DFT results

Q: What does TPSSh give for Hf2N2O in I4/mmm?
A: The computed band gap is 2.70 eV.

Task: estimate the r2SCAN result for the (100) surface of Sc5GeTe5 in C2/m (12.1 Å film).
Answer: computed band gap 0.00 eV

Q: What does MS-B86bl give for tantalum niobium boride (Ta3Nb3B8) in P-1?
A: The computed band gap is 0.00 eV.

Task: estimate the r2SCAN result for intermetallic MnPdNi in P-6m2.
Answer: computed band gap 0.00 eV

Q: What does HSE06 give for a (110)-cut slab of intermetallic CoPt5 (t_film ≈ 8 Å, surface ∥ parent {100}_cubic, outermost Co → Ir)?
A: The computed band gap is 0.00 eV.

Q: What does HSE06 give for a (100)-cut slab of palladium zirconium antimonide (PdZrSb2) (thickness ≈ 8 Å, indices referred to the ordered cell)?
A: The computed band gap is 0.00 eV.

Q: What does HSE06 give for Cd3Hg2S4Te(100) surface in Imm2 (thickness t = 8.5 Å)?
A: The computed band gap is 1.56 eV.

Task: estimate the r2SCAN result for a (10-10) slab of hafnium molybdenum nitride (Hf5MoN6) in P-62m (thickness t = 13.8 Å).
Answer: computed band gap 0.00 eV